formula; symmetry; theory; photon energy at which the direct absorption coefficient reaches 1 μm⁻¹ [eV]; calculated absorption onset energy minus bandgap [eV]; photon energy at which the direct absorption coefficient reaches 10 μm⁻¹ [eV]; optical absorption coefficient for vertical transitions at a wavelength of 589 nm [per μm]; ideal solar cell efficiency η (thickness L = 0.5 μm, direct absorption) [%]
ζ-V2O5; C2/m; r2SCAN shifted to the HSE06 gap; 3.28; 0.43; 3.40; 0.00; 2.0
Rb3YTa2O8; P-3m1; r2SCAN shifted to the HSE06 gap; 6.19; 0.30; 6.74; 0.00; 0.0
SrV2O6 (strontium metavanadate); Pnma, No. 62; r2SCAN shifted to the HSE06 gap; 4.36; 0.03; 4.60; 0.00; 0.0
Ra2AlCmO5; P21/m; r2SCAN shifted to the HSE06 gap; 4.25; 0.40; 5.55; 0.00; 0.0
BaTiSi2O7; C2; r2SCAN shifted to the HSE06 gap; 4.43; 0.16; 4.75; 0.00; 0.0
Mg2GeS4; I-42m, No. 121; r2SCAN shifted to the HSE06 gap; 4.43; 0.38; 4.51; 0.00; 0.0
RbCaI3; Cmcm, No. 63; r2SCAN+rVV10 shifted to the HSE06 gap; 5.01; 0.37; 5.68; 0.00; 0.0
Rb5Hf2F13; C2/m, No. 12; r2SCAN shifted to the HSE06 gap; 8.85; 0.47; 9.68; 0.00; 0.0